DFT results

rhombohedral Al₈C₃N₄ in R3̄m, neutral Al-on-C antisite defect (6-fold site), 45 atoms/cell by DFT (PBE) -> density of states N(E) averaged over approximately EF ± 0.4 eV 0.082 states/eV per atom
rhombohedral iron palladium in R3̄m, (101̄0) facet, thickness t = 4.7 Å by SevenNet-l3i5 (machine-learned potential) -> γ_surf 1.34 J m-2
orthorhombic CoF₄Mg in Cmmm by PBEsol+U (remark: doubtful) -> harmonic mean of the directional hole effective masses 7.001 m_e
PtNiGe2 in Pmc21, (010) surface, 18.2 Å film by DFT (PBE) -> γ_surf 1.57 J m-2
tetragonal AlCo₂Cu₂ in I4/mmm by PET-OMat-S (machine-learned potential) (remark: without LO-TO splitting) -> highest phonon wavenumber at q = 0 (without LO–TO splitting) 319 cm⁻¹
L10 AgAu by r2SCAN+rVV10 -> volume per atom 17.1 Å³/atom
monoclinic Ge₃Si in Cm by PW91 -> computed band-gap energy 0.22 eV
orthorhombic Si₄TaTi in F222, Nb-on-Ti substitution, substituted fraction x = 1/6 by DFT (PBE) -> substitution energy 0.20 eV
W3MoSi8 in C2/m, neutral H interstitial, 36-atom cell by DFT (PBEsol) -> density of states N(E) averaged over approximately EF ± 0.4 eV 0.135 states/eV per atom
monoclinic BiSbSeTe₂ in P2/m by PET-OMat-S+D3(BJ) (machine-learned potential) -> compression modulus 34 GPa
B1 scandium mononitride, (001) facet, thickness t = 9.0 Å by DFT (PBEsol) (remark: doubtful: the gap is so narrow that the bands may be crossed or inverted) -> computed band-gap energy 0.03 eV; vs lab value: bulk ScN (Fm-3m): band gap = 0.9 eV
orthorhombic B₂CoFe in Pmn2₁, (100) facet, thickness t = 4.5 Å by DFT (PBE) -> net magnetic moment μ 0.37 μB/atom
WMoTe4 in Pmma, sheet, 2 layers by rVV10 -> ionization potential 4.89 eV
AuSn2 in Fm-3m, (111) surface, 11.5 Å film by DFT-LDA -> γ_surf 0.54 J m-2
YSc4InN6 in Cm, Sn substituting for Sc (site 3 of 4), 1 in 8 by DFT (PBE) (remark: doubtful: it includes the strain energy of another functional's geometry) -> substitution energy 5.53 eV
Al7AsSb6 in R3m, neutral Al vacancy (site 3 of 7), 42-atom cell by DFT-LDA (remark: doubtful) -> total spin magnetic moment of the cell 0.984 μB
LaGaO3, (100) film, about 8 Å thick, with Se for the outermost O by SCAN -> CBM depth below vacuum 4.69 eV
monoclinic As₆GaIn₅ in Pm by DFT (PBE) -> a 7.500 Å, unit cell dimension b 4.324 Å, c 10.60 Å, interaxial angle β in the conventional cell 90.04 degrees
tetragonal Au₄BiGa₂SbSn₄ in P4̄2m by DFT (PBEsol) -> mass density 10.02 g/cm3, average nearest-neighbor distance 2.817 Å, a 6.601 Å, c 6.592 Å, mean interatomic distance between antimony and its 10 nearest neighbouring atoms 3.140 Å, mean interatomic distance between bismuth and its 10 nearest neighbouring atoms 3.173 Å
trigonal AlN₃ScY in P3m1, (112̄0) facet, thickness t = 4.8 Å by DFT (PBE) -> γ_surf 2.30 J m-2
trigonal GaInN₂ in P3m1, C-on-N substitution (site 3 of 6), substituted fraction x = 1/18 by DFT (PBEsol) -> a 3.354 Å, c 16.52 Å, mean distance between the dopant and its 4 nearest neighbours 1.999 Å, ΔV/V (per-atom volumes) 0.451 %
tetragonal thallium indium telluride in I4/mcm by PET-OMat-S (machine-learned potential) -> formation energy -0.39 eV per atom
orthorhombic Ge₂SiSn in Pmn2₁, (100) facet, 10.3 Å layer with hydrogen surface passivation by DFT (PBE) -> ionization potential 4.49 eV
trigonal AlC₂V in P3m1, Zn-on-Al substitution (4-fold site), doped with 12.5% zinc, biaxially strained by +2% in the ordered crystal's own (0001) plane by DFT (PBE) -> density of states N(E) averaged over approximately EF ± 0.4 eV 0.350 states/eV per atom
tungsten disulphide, neutral S vacancy in a sheet, 36 atoms/cell by DFT (PBEsol) -> CBM depth below vacuum 4.43 eV
MgZnSe2 in R-3m, neutral H interstitial, 28-atom cell, from the pure elements by MACE-MPA-0+D3(BJ) (machine-learned potential) -> formation energy E_f 0.97 eV
trigonal Ge₂S₅SbSc in P3m1, atomically thin sheet, 2-layer stack by rVV10 (remark: doubtful) -> electron work function 4.51 eV
cubic Br₃ClCs₄ in Im3̄m by revPBE -> harmonic mean of the directional hole effective masses 1.129 m_e
CuPt-ordered AlAs₂Ga in R3m, (112̄0) facet, thickness t = 12.2 Å by HSE06@PBE -> computed minimum vertical band gap 1.954 eV
triclinic In₂Mg₃O₈Si in P1, neutral O vacancy (site 6 of 8), 28 atoms/cell by DFT (PBEsol) (remark: doubtful: it relaxed to a cell whose proportions differ from the given one's by over 8%) -> computed largest Eg near the Fermi energy 1.275 eV, computed E_LUMO − E_HOMO 1.275 eV
orthorhombic AgAlCu in Imm2, Cd-on-Al substitution, 20% Cd doping by DFT (PBEsol) -> a 3.110 Å, unit cell dimension b 3.170 Å, c 8.834 Å, mean distance between the dopant and its 14 nearest neighbours 2.877 Å, ΔV/V (per-atom volumes) 2.750 %
magnesium dibromide, atomically thin sheet by HSE06@PBE -> ionization potential 8.04 eV